DFT results

Calculations on the reactant complex (RC) for the ligand-exchange reaction Ga(CH3)2F + Al(CH3)3 → Ga(CH3)3 + Al(CH3)2F in the gas phase (multiplicity = 1) with ωB97X-D3(BJ) yield a relative entropy at 298 K and 1 bar (vs. separated reactants) of -197.3 J/(mol K), a bond length d_Ga–Al of the additional bond between the two reacting species of 2.54 Å, a MBO of the extra Ga–Al bond between the two reactants of 0.24, a bond length d_C–Al of the additional bond between the two reacting species of 2.16 Å, a MBO of the extra C–Al bond between the two reactants of 0.57 and a net Hirshfeld charge on the first reactant moiety of -0.03 e.
Calculations on the aqueous cleavage of the Al-O bond of [Al(OH)3-OSi(OH)3]⁻ (a cluster model of a silicate of Al) by water (hydrolysis in pure H₂O, 3 explicit waters in addition to the reactants) with r2SCAN-D4/SMD//B3LYP-D4 (remark: this method missed its lab check; the change with temperature is unreliable; the metal has fewer neighbors than in many solids, so may react far more easily than its film; the metal may hold too few waters; ωB97M-V's barriers on metals are below measured ones; forms with a further bridge, which can be much lower, were left out) yield a per-bond log10 TST rate (rate in s⁻¹) in water alone at T = 80 °C of 4.4 and a per-bond log10 TST rate (rate in s⁻¹) in water alone at T = 160 °C of 4.3.
With RPBE ΔSCF on r2SCAN+rVV10 geometries, we obtain for a C atom (bonded to O and 2 C, and to Pd of the surface; C-O 1.32 Å, C-C 1.46 to 1.51 Å, C-surface Pd 2.19 Å) of intact adsorbed acetylacetone (enol) on pristine Pd(111) (coverage 0.95 × 10¹⁴ cm⁻²) (remark: its lab check passed, but had no case like this) a BE(C 1s) relative to the Fermi edge with single-line experimental calibration of 285.46 eV.
With r2SCAN on r2SCAN+rVV10 geometries, we obtain for an isolated slab with 6 metal-atom layers built from bulk ferroelectric Pca21 HfO2 in the (001) orientation (c polar, 52 Å² 1×2 cell, 2 × (OH⁻ on the P+ surface, H⁺ on the P− surface), 2 Sm replacing Hf in the outermost cation layer at P−, 1 oxygen vacancy per cell) (remark: not checked against measurements; sensitive to the arrangement of H) a vacuum-level step change ΔΔE_vac (doped minus undoped, positive minus negative side of the polarisation) of -0.78 eV.
With r2SCAN on HSE06 geometries, we obtain for a Sn-on-Si substitution neighboring a Hf-on-Si substitution in low quartz (silicon dioxide) (charge -1, spin 1/2, about C1 symmetry, nucleus: Sn with 4 O at 1.99 to 2.06 Å, part of the defect and with the most spin) (remark: a lower, rearranged state exists; the isotropic part lacks core polarization) a ¹¹⁹Sn isotropic hyperfine parameter of -15009 MHz and an A_dip(¹¹⁹Sn) (A∥ = A_iso + 2A_dip) of -216 MHz.
With TASK, we obtain for an O vacancy near the interface of Hf0.5Zr0.5O2/SiO2 on Si(001) (1.1 Å into the amorphous Hf0.5Zr0.5O2 from interface 2, the first interface of SiO2 with Hf0.5Zr0.5O2, at a site bonded to 1 Hf + 2 Zr) (remark: one site in one model; shallow levels aren't counted; a lower structure may be missing) a stable charge state at the Si VBM of 2 e and a most stable charge state for a Fermi level at the Si conduction-band edge of 0.00 e.
Calculations on the etch step I(g) → I (on its neighbour Si), with the surface's Si-Si parted (the first reaction of I• near the Si-Si back bond of (*Si)SiI3; once the site has reacted with 2 HI) on Si(111), with one H on each top Si atom (1.15 nm² cell) with r2SCAN+rVV10 (remark: its electronic state is in doubt) yield a length of the Si–I bond formed in the reaction, in the product geometry of 2.51 Å.
With HSE, we obtain for a Ti-on-Zr substitution neighboring a La-on-Zr substitution in monoclinic zirconium dioxide (space group P21/c) (charge -2, spin 1/2, about C1 symmetry, nucleus: La with 7 O at 2.27 to 2.48 Å, part of the defect, 3.8 Å from the atom with the most spin) a spin density integrated over the atom's Voronoi cell of 0.002 electrons and a d contribution to the site's PAW-sphere spin magnetisation of 0.001 electrons.
Calculations on a near-interface Si dangling bond with three Si back-bonds at HfSiO4/Si(001) (0.5 Å into the Si from interface 2, the lower (001) face of Si against HfSiO4, total charge 0, reaction: Si• + H2O → Si-OH + H) with r2SCAN+rVV10 + transition-state theory with a kT/h prefactor (remark: one path at one site in one model; the released atom ends up bonded, not free; an end point may not be fully relaxed; more than one step, with one saddle converged; the path dips below its start; not checked against measurements) yield an order of magnitude, log10(k/s⁻¹), of the forward rate with zero-point vibrational energy correction at 125 °C of 5.5 and an order of magnitude, log10(k/s⁻¹), of the forward rate with zero-point vibrational energy correction at 400 °C of 8.8.
Calculations on the metal atom (of those within 4 Å) whose 1s level changes most at an O vacancy (charge +2) in amorphous In-Ga-Zn-O (In:Ga:Zn = 3:1:2) with r²SCAN (remark: such values missed their lab check; a learned potential made the glass; some sites include a lasting rearrangement of the glass) yield a ⁶⁷Zn nuclear quadrupole coupling constant C_Q (mean absolute value, 12 sites with Zn in that position) of 34.1 MHz, a lower end of the range of ⁶⁷Zn C_Q magnitudes across 12 sites occupied by zinc of 14.1 MHz, a greatest magnitude of C_Q = e²qQ/h for ⁶⁷Zn among 12 sites where the species is Zn of 54.3 MHz, a variability (1 SD) in the magnitude of the ⁶⁷Zn QCC (C_Q) across 12 Zn-occupied sites of 14.8 MHz and a mean abs(C_Q) of ⁶⁷Zn over 6 sites coordinated by 4 O of 25.3 MHz.
With HSE, we obtain for an O vacancy with added Cl near the interface of orthorhombic HfO2(100) on amorphous SiO2 (0.3 Å into the orthorhombic HfO2 from interface 1) (remark: one site in one model) a net spin magnetic moment in charge state +2 of 1 μB, a shortest bond distance from the Cl atom, to a neighbouring Hf, charge state +2 of 2.605 Å, an IAO atomic charge of Cl for the defect in charge state +2 of -0.05 e and a Hirshfeld spin moment of the O atom carrying the most spin, charge state +2 of 0.43 μB.
With ωB97M-V/SMD//B3LYP-D4, we obtain for the aqueous cleavage of the Si-O bond of SiH(CH3)2-OSiH3 (a cluster model of a silylated oxide or low-k film) by HF with H3O⁺ (3 further explicit waters, etchant at 1 mol/L, its parts already together, direct path with no adduct) (remark: this method missed its lab check) an in vacuo electronic energy contribution to the free energy of activation at 25 °C of 48.6 kJ/mol, a continuum solvation correction ΔΔG_solv to the free-energy barrier at 25 °C of -33.8 kJ/mol, a zero-point component ΔE_ZPE of the Gibbs activation energy at 25 °C of 5.4 kJ/mol, a thermal enthalpy contribution to the Gibbs free energy of activation at 25 °C of 2.0 kJ/mol and a contribution of the entropy of activation to ΔG‡ at 25 °C (−TΔS‡) of 48.5 kJ/mol.
With rev-vdW-DF2, we obtain for the reaction AlH(CH3)2* → AlH(CH3)* + CH3* on Al/Ir-terminated IrAl(110) precovered with 2.9 PF3 per nm² (1.02 nm² cell) (remark: this method missed its lab check on clean surfaces' barriers; the layer rearranges into a higher form than its reference, and a lower one may exist; the clean surface was searched harder than the layer) a transition-state destabilisation relative to the clean surface, both energies referenced to the gas (positive = less stable) of 0.26 eV.
Calculations on a Pd-on-Zr substitution in ordered Hf0.5Zr0.5O2 (space group P-1) (chemically ordered alloy) with r²SCAN yield a Q_Bader(Pd), q = 0 of 1.52 e, a Q_Bader(Pd), q = -1 of 1.32 e, a Q_Bader(Pd), q = -2 of 0.93 e, a Q_Bader(Pd), q = -3 of 0.60 e and a Q_Bader(Pd), q = -4 of 0.11 e.
Calculations on a Pd-on-Ga substitution in ordered Ga0.125Al0.875N (space group Cm) (chemically ordered alloy) with DD-RSH-CAM yield a d_NN(Pd–N) at q = -1 of 2.12 Å, a Pd dopant offset from the lattice site at q = -1 of 0.05 Å, a d_NN(Pd–N) at q = -2 of 2.16 Å, a Pd dopant offset from the lattice site at q = -2 of 0.23 Å, a d_NN(Pd–N) at q = -3 of 2.19 Å and a Pd dopant offset from the lattice site at q = -3 of 0.38 Å.
Calculations on CHCCCHCCHO* → CHCCCHCCO* + H* on Ir(100) with optB88-vdW//rev-vdW-DF2 (remark: the same calculation in rev-vdW-DF2 missed its lab check) yield an activation energy from the adsorbed reactant of 0.69 eV.
With r2SCAN molecular dynamics, we obtain for the B primary knock-on atom (PKA) in BN (boron nitride) (space group F-43m) (bonded to 4 N, 184-atom cell at 0 K) (remark: not checked against measurements; the damage lies in a narrow window, as a stronger kick left none) an E_d,min for any persistent damage (lowest of 10 recoil directions) of 26.0 eV and an E_d,min for a Frenkel pair of any atom, not just the primary knock-on atom, over 10 directions tried of 26.0 eV.
With B3LYP-D4/C-PCM, we obtain for the reaction intermediate for aqueous wet-etch cleavage of the Ge-O bond in GeH(SiH3)2-OH, a cluster representing SiGe, by acid hydrolysis with H3O⁺ (3 further explicit waters, etchant at 1 mol/L, associative path; at this point: adduct) a d(Ge–O) for the bond to the leaving group of 2.525 Å.
With HSE06-D3(BJ) on r2SCAN+rVV10 geometries, we obtain for a bilayer of GaSe-type In2SSe (S-In-In-Se from the bottom) in AbbA BaaB stacking (stacking notation starts at the bottom, capitals mark anions) (remark: not checked against measurements) a potential step ΔV (upper minus lower vacuum) of 328.8 mV.
Calculations on Al substituting for Ru at the coincidence interface of RuAl(110) with N-terminated TiN(111) (antisite defect on an Ru site 0.6 Å off the interface plane, 1 antisite per 1.64 nm², 13:21 surface-cell ratio, 11.3° in-plane rotation, TiN under 1.7% and -1.2% strain) with r²SCAN (remark: not checked against measurements; an idealized interface, with no sites tried inside the TiN) yield an energy of the segregated solute minus that of the solute on a substitutional site in bulk RuAl of -1.03 eV.
Calculations on Ir on Ta's site in Ta3N5 (space group Cmcm) (on the 8f site with 6 N neighbours at a mean 2.09 Å) with r²SCAN yield a d_NN(Ir–N) at q = +3 of 2.01 Å, an Ir dopant offset from the lattice site at q = +3 of 0.13 Å, a d_NN(Ir–N) at q = -1 of 2.03 Å, an Ir dopant offset from the lattice site at q = -1 of 0.07 Å, a d_NN(Ir–N) at q = -2 of 2.04 Å and an Ir dopant offset from the lattice site at q = -2 of 0.06 Å.
With harmonic transition-state theory on r2SCAN+rVV10//rev-vdW-DF2, we obtain for the bond-breaking step HCHO* → CH2* + oxygen adatom on rhodium (111) with a preadsorbed CH2CHCH2 density of 3.0 nm⁻² (slab area 1.01 × 10⁻¹⁴ cm² per cell) (remark: the same calculation in rev-vdW-DF2 missed its lab check on clean surfaces' barriers; the slab's lower magnetic state isn't used) a log₁₀ of the forward rate constant k_f (s⁻¹) at 200 °C of 1.5, a log₁₀ of the forward rate constant k_f (s⁻¹) at 300 °C of 3.5, a log₁₀ of the forward rate constant k_f (s⁻¹) at 400 °C of 5.0 and a log10 of the site-normalized backward rate constant in s⁻¹ at unit coverages, 300 °C of -0.2.
Calculations on a Zn atom (bonded to 5 O at 2.00 to 2.16 Å) in a-In-Zn-O (cation ratio In:Zn = 1:5) (defect-free quenched configuration #3) with r2SCAN with semicore states (remark: such values missed their lab check; a learned potential made the glass) yield an electric quadrupole interaction constant C_Q(⁶⁷Zn) of 19.5 MHz.
Calculations on a surface O atom (bonded to 3 Zn, and to Zn of the adsorbate; 1.6 Å below the adsorbate-free surface's top heavy atom) beside the adsorbed product of the step O-H* + ZnEt2 → O-ZnEt* + C2H6 on hydroxylated wurtzite ZnO(10-10) bearing terminal OH, bridging OH and H2O at 3.0, 3.0 and 3.0 per nm² respectively (coverage 0.75 × 10¹⁴ cm⁻²) with r2SCAN+rVV10 (remark: the product may have lower forms) yield a minimum O–Zn bond length of 1.98 Å, a largest bond length d(O–Zn) of 1.99 Å and a distance from surface O to the bonded Zn atom of the adsorbate of 1.92 Å.